DFT results

Calculations on an isolated sheet of ordered W0.5Mo0.5Te2 (+6% uniaxial strain along a shortest lattice vector) with PW91 yield a theoretical band gap of 0.85 eV.